InGaZnO₄ quenched into the amorphous state at 270 K ps⁻¹, In atom (bonded to 6 O; 3.59 Å from the defect) at an O vacancy holding one H (charge +1; as H on metal; the missing O was bonded to 2 In, 1 Ga and 1 Zn; nearest metals Ga at 1.8 Å, In at 2.2 Å, In at 2.3 Å, Zn at 2.4 Å and In at 3.6 Å); LAK on r²SCAN geometries (remark: such values missed their lab check, which had only other elements; a learned potential made the glass); ¹¹⁵In C_Q: 96 MHz
amorphous In₂O₃, In atom (bonded to 4 O and 1 H; to 4 O without the defect; 2.20 Å from the defect) at an O vacancy holding one H (charge +1; as H on metal; the missing O was bonded to 3 In; nearest metals In at 2.2 Å, In at 2.2 Å, In at 2.3 Å, In at 3.8 Å and In at 3.8 Å); LAK on r²SCAN geometries (remark: such values missed their lab check, which had only other elements; a learned potential made the glass); ¹¹⁵In C_Q: -240 MHz
amorphous In-Ga-Zn-O (In:Ga:Zn = 3:1:2), In atom (bonded to 5 O at 2.07 to 2.26 Å), no defects, quench #4; LAK on r²SCAN geometries (remark: such values missed their lab check, which had only other elements; a learned potential made the glass); ¹¹⁵In C_Q: 327 MHz
amorphous In-Ga-Zn-O (In:Ga:Zn = 10:1:1), In atom (bonded to 5 O at 2.06 to 2.28 Å), no defects, quench #1; r²SCAN (remark: such values missed their lab check, which had only other elements; a learned potential made the glass); ¹¹⁵In C_Q: 211 MHz; asymmetry parameter of the nuclear quadrupole interaction: 0.38
amorphous In-Ga-Zn-O (In:Ga:Zn = 2:1:1), In atom (bonded to 6 O; 3.58 Å from the defect) at an O vacancy (charge +2; the missing O was bonded to 1 In and 2 Ga; nearest metals In at 2.1 Å, Ga at 2.6 Å, Ga at 2.7 Å, Zn at 3.2 Å and In at 3.3 Å); r²SCAN (remark: such values missed their lab check, which had only other elements; a learned potential made the glass); ¹¹⁵In C_Q: 122 MHz; asymmetry parameter of the nuclear quadrupole interaction: 0.52
amorphous In-Ga-Zn oxide (In:Ga:Zn = 4:1:1), In atom (bonded to 6 O at 2.09 to 2.48 Å), defect-free, quenched sample 3; r²SCAN (remark: such values missed their lab check, which had only other elements; a learned potential made the glass); ¹¹⁵In C_Q: 279 MHz; asymmetry parameter of the nuclear quadrupole interaction: 0.81